Task: estimate the DD-PBE0 on HSE06 geometries result for Sr on Zr's site next to Ta on Zr's site in monoclinic ZrO2 (P21/c) (charge -2, spin 1/2, about C1 symmetry, nucleus: Zr with 7 O at 2.06 to 2.27 Å, 3.42 Å from the atom with the most spin) (remark: not checked against measurements).
Answer: ⁹¹Zr quadrupole coupling constant CQ -23.4 MHz

Task: estimate the PBEsol on HSE06 geometries result for La at the Zr position adjacent to Ta at the Hf position in HZO (#7) (polar orthorhombic phase, Hf and Zr in alternate (001) planes, charge -1, spin 1/2, about C1 symmetry, nucleus: Zr with 7 O at 2.04 to 2.26 Å, 3.45 Å from the atom with the most spin) (remark: not checked against measurements).
Answer: ⁹¹Zr quadrupole coupling constant CQ -14.8 MHz